First-principles data

r2SCAN run on monoclinic LiGaSTe in Cc, no. 9 (remark: without LO-TO splitting) finished: highest zone-center phonon frequency = 367 cm-1
PBEsol run on ZrTiSi2O8 in Immm finished: volume = 9.7 Å³/atom
SevenNet-0 (machine-learned potential) run on monoclinic RbAsS2 in Cc, no. 9, -1% (010) biaxial strain finished: energy relative to the unstrained cell = 0.660 meV/atom, mean in-plane stress, positive in tension = -0.315 GPa
MACE-MPA-0 (machine-learned potential) run on TaNiAs in P-62m finished: elastic constant C44 = 90.50 GPa, Poisson's ratio (Hill average) = 0.354, longitudinal speed of sound in a polycrystal = 4.844 km/s, transverse speed of sound in a polycrystal = 2.303 km/s, elastic Debye temperature = 317.3 K
MS2 run on hexagonal SrGa2P2 in P63/mmc, no. 194 finished: theoretical smallest direct gap = 0.918 eV
r2SCAN run on monoclinic Co3Pt6Cu2Ni in C2/m, no. 12 finished: density of states within about 0.4 eV of the Fermi level = 0.781 states/eV per atom, spin polarisation near the Fermi level = -54.60 %, highest zone-centre vibration of the computed cell = 251.5 cm⁻¹, largest spin moment on one atom = 2.159 μB, energy of mixing from CoPt2Cu and CoPt2Ni in the R-3m structure = 9.555 meV/atom
PET-OMAD-S (machine-learned potential) run on HfGeTe in P4/nmm (remark: without LO-TO splitting) finished: highest zone-center phonon frequency = 197 cm-1
r2SCAN run on orthorhombic GaO in Imm2, no. 44, -0.5% uniaxial strain parallel to [010] finished: longest distance from O to its first shell of neighbours = 1.897 Å, mean transverse strain = 0.083 %
M08-HX run on cubic NaAg3ZrSe4 in P-43m, no. 215, under biaxial strain of +2% in the (111) plane, other dimensions fixed finished: theoretical band gap = 4.26 eV
r2SCAN run on orthorhombic Rb2VCl3F in Immm, no. 71 (remark: not the ground state) finished: largest spin moment on one atom = 2.410 μB
r2SCAN+SOC run on cubic Pt3Al in Pm-3m, no. 221 finished: density of states within about 0.2 eV of the Fermi level = 0.616 states/eV per atom, mean Fermi velocity = 3.627 10⁵ m/s
HSE06 run on hexagonal ScCuSi in P63/mmc, no. 194 (remark: without LO-TO splitting) finished: highest zone-center phonon frequency = 350 cm-1